Calculated properties

r²SCAN run on Ga dangling bond with three N back-bonds plus an added F atom near the interface between Si₃N₄ and the polar faces of GaN, 0.6 Å into the GaN from interface 1, the Ga face, (0001), of GaN against Si3N4 (remark: one site in one model; the site was built around H, so may be tight; a lower structure may be missing; the passivant also bonds to other atoms; not checked against measurements) finished: binding energy (positive if bound) relative to interstitial F 4.9 Å into the GaN, Fermi level at mid-gap of GaN = 4.77 eV